L11 PtPd(11-20) surface, 7.0 Å thin film by DFT (PBE) => near-Fermi-level density of states (DOS, window half-width ≈ 0.2 eV) 1.913 states/eV per atom